Formula & Space group & Case & Theory & Remark & Dissolution energy of Cr at the rate-limiting saddle point (reference: bulk chromium) [eV] \\
\hline
ZrB2 & P6/mmm & Cr migration by the interstitial mechanism & optB86b-vdW on r²SCAN geometries & not checked against measurements; may not be converged with the cell's size & 10.33 \\